Simulation summary

Formula; Space group; System; Functional; Remark; Result
ScNiGa4; P21/m; Cd substituting for Ga (2-fold site), 1 in 16; hybrid DFT (HSE06); -; substitutional energy 0.7 eV
Zn3Se2Te; Cc, No. 9; (010)-oriented surface, 6.1-Å-thick slab; r²SCAN+D4; -; CBM depth below vacuum 3.5 eV
PdNiGe; P4/nmm; Ga substituting for Ni, 1 in 8; hybrid DFT (HSE06); -; near-Fermi-level density of states (DOS, window half-width ≈ 0.4 eV) 0.313 states/eV per atom
Sr-Mg-Ni-Ga compound SrMgNiGa; R3m, No. 160; (11-20)-oriented surface, 8.5-Å-thick slab; MS-PBEl; doubtful: it includes the strain energy of another functional's geometry; γ_surf 0.9 J/m2
Ti-Pd compound Ti3Pd5; P4/mmm, No. 123; -; r²SCAN+D3(BJ); -; theoretical energy band gap 0.0 eV
RbK2NbO4 (rubidium potassium niobium oxide); I-42m, No. 121; (100)-oriented surface, 5.9-Å-thick slab; SevenNet-l3i5 (machine-learned potential); -; γ_surf 0.3 J/m2
Sc-Zr-Ru compound ScZr5Ru4; P4/mmm, No. 123; (110)-oriented surface, 9.2-Å-thick slab; SG4; -; near-Fermi-level density of states (DOS, window half-width ≈ 0.2 eV) 0.925 states/eV per atom
LiFeCl4 (lithium iron chloride); I-4, No. 82; (100)-oriented surface, 11.1-Å-thick slab; DFT-LDA; -; maximum atom-resolved spin moment 3.736 μ_B
PtIn2; I4/mcm; (101) surface, 6.4 Å film; AM05; -; near-Fermi-level density of states (DOS, window half-width ≈ 0.2 eV) 0.510 states/eV per atom
W-Rh compound WRh2; I41/amd, No. 141; (001)-oriented surface, 11.5-Å-thick slab; r²SCAN+SOC; -; near-Fermi-level density of states (DOS, window half-width ≈ 0.2 eV) 0.806 states/eV per atom
Ni-Ti compound NiTi; P21/m, No. 11; (001)-oriented surface, 4.6-Å-thick slab; hybrid DFT (HSE06); doubtful: it includes the strain energy of another functional's geometry; γ_surf 1.9 J/m2
Cu-In-Sn compound CuInSn; F-43m, No. 216; (110)-oriented surface, 13.4-Å-thick slab; PET-OMAD-S (machine-learned potential); -; γ_surf 0.7 J/m2
Y-Pd-Ga compound YPd2Ga; Pnma, No. 62; (001)-oriented surface, 8.3-Å-thick slab; r²SCAN+SOC; doubtful: it includes the strain energy of another functional's geometry; γ_surf 1.4 J/m2
Ba2EuReO6 (barium europium rhenium oxide); Fm-3m, No. 225; (110)-oriented surface, 6.0-Å-thick slab; hybrid DFT (HSE06); not the ground state; VBM depth below vacuum 3.1 eV
Pd-Au-Al compound Pd4Au3Al; I4/mmm, No. 139; (100)-oriented surface, 4.1-Å-thick slab; hybrid DFT (HSE06); doubtful: it includes the strain energy of another functional's geometry; γ_surf 1.2 J/m2
La4Y2Sn3N2 (lanthanum yttrium tin nitride); Imm2, No. 44; -; DFT (r2SCAN); -; mixing energy relative to La6Sn3N2 and Y6Sn3N2 in the I4/mmm structure 37.20 meV/atom
La2Pt2SbP; P3m1, No. 156; -; r²SCAN+SOC; -; near-Fermi-level density of states (DOS, window half-width ≈ 0.2 eV) 0.373 states/eV per atom
Ba-Fe-Cu-Ga compound BaFeCuGa5; C2/m, No. 12; -; PBEsol+DMFT; -; "largest long-lived d-shell local moment in the paramagnetic state 0.856 μ_B; largest instantaneous d-shell magnetic moment 1.875 μ_B; quasiparticle mass enhancement 1.630"
KIBr6; C2/m; neutral Br-on-I antisite, 40-atom cell, from the pure elements; DFT (PBEsol); -; formation energy 0.5 eV
CoIn2Te4; C2; -; DFT (r2SCAN); -; magnetic moment per atom 0.4 μB/atom
B2PSb; R3m, No. 160; (11-20)-oriented surface, 8.6-Å-thick slab; PET-OMat-S (machine-learned potential); -; γ_surf 1.0 J/m2
Y5InTe4 (yttrium indium telluride); I4/m, No. 87; -; optB86b-vdW; -; near-Fermi-level density of states (DOS, window half-width ≈ 0.2 eV) 0.432 states/eV per atom
CsZnBr3; C2/m; -; hybrid DFT (HSE06); -; theoretical Eg (direct) 5.063 eV
V5S8; C2/m; Mg substituting for V (site 1 of 3), 1 in 10; DFT (PBEsol); -; "near-Fermi-level density of states (DOS, window half-width ≈ 0.4 eV) 0.658 states/eV per atom; spin polarisation near the Fermi level 8.43 %; total magnetization of the cell 0.215 μ_B; maximum atom-resolved spin moment 1.395 μ_B"
Cd3ZnS4 (cadmium zinc sulfide); P3m1, No. 156; Zn-site Ga (site 1 of 2), 1 in every 6 substituted; BEEF-vdW; doubtful: it includes the strain energy of another functional's geometry; substitutional energy 1.0 eV
Ga2VPO8; P-4; -; DFT (r2SCAN); doubtful; me* 3.15 m₀
Nb-Rh-Cu compound NbRhCu4; F-43m, No. 216; -; DFT (r2SCAN); -; near-Fermi-level density of states (DOS, window half-width ≈ 0.4 eV) 0.368 states/eV per atom
Mn2CoPtNi2Al2; P-4m2, No. 115; Mn-site Cd, 1 in every 8 substituted; DFT (PBEsol); -; "lattice constant a 3.901 Å; c 6.519 Å; mean distance between the dopant and its 12 nearest neighbours 2.678 Å; relative change in volume per atom 1.559 %"
La6RuSn2; P-62m; (10-10) surface, 21.8 Å film; vdW-DF2; doubtful: it includes the strain energy of another functional's geometry; γ_surf 0.6 J/m2
Pd-Au-In compound PdAu2In; I-4m2, No. 119; (100)-oriented surface, 6.2-Å-thick slab; DFT (PBEsol); -; γ_surf 1.2 J/m2
Pd-Ni compound Pd2Ni; I4/mmm, No. 139; (100)-oriented surface, 4.1-Å-thick slab; hybrid DFT (HSE06); doubtful: it includes the strain energy of another functional's geometry; γ_surf 1.5 J/m2
Ti-Pt compound Ti2Pt; I4/mmm, No. 139; (100)-oriented surface, 9.4-Å-thick slab; hybrid DFT (HSE06); doubtful: it includes the strain energy of another functional's geometry; γ_surf 2.4 J/m2